First-principles data

r²SCAN run on CaHI (P4/nmm) finished: mass per unit volume = 3.79 g/cc, energy relative to competing phases = -21 meV atom⁻¹, crystal binding energy relative to isolated atoms = 3.18 eV atom⁻¹; vs experiment: density 3.65 g/cm³ (PbClF type, 298 K)
r2SCAN+U run on MnLi2Cl4 (Imma, #74) finished: mass per unit volume = 2.43 g/cc, energy relative to competing phases = -5 meV atom⁻¹
r²SCAN run on MgAgF5 (P-1, #2) finished: mass per unit volume = 4.04 g/cc, energy relative to competing phases = 21 meV atom⁻¹, crystal binding energy relative to isolated atoms = 3.57 eV atom⁻¹
r²SCAN run on Al6Li3O8 (P-3m1, #164) finished: mass per unit volume = 3.37 g/cc, energy relative to competing phases = 58 meV atom⁻¹, crystal binding energy relative to isolated atoms = 5.58 eV atom⁻¹, electronic density of states at the Fermi level N(E_F) = 0.04 per eV per atom